DFT results

Within HSE06, LiSc₃Se₄ [I4/mmm] is found to have a calculated VBM–CBM gap of 0.00 eV.

Within r²SCAN+U, SrCo2(AsO4)2 [P-1] is found to have an enthalpy of formation of -1.84 eV atom⁻¹.

In2Sn2Sb3 [R-3m] was studied in rev-vdW-DF2, where its calculated VBM–CBM gap equals 0.00 eV.

Within r2SCAN, Ir₂FeSn [I4/mmm] is found to have a density of 15.26 g/cc, a cohesive energy of 5.68 eV atom⁻¹ and a density of states at the Fermi level of 0.246 per eV per atom.